ordered Rb0.5K0.5PbCl3 (Amm2) / r2SCAN+rVV10 / theoretical least direct gap: 2.91 eV / theoretical band gap with spin-orbit coupling: 1.84 eV
AlC4N2H4Br3 (C2/c) / r2SCAN+rVV10 / mean Bader basin volume (Al): 4.7 Å³ / mean Bader basin volume (C): 9.6 Å³ / mean Bader basin volume (N): 13.1 Å³ / mean Bader basin volume (H): 5.4 Å³ / mean Bader basin volume (Br): 39.7 Å³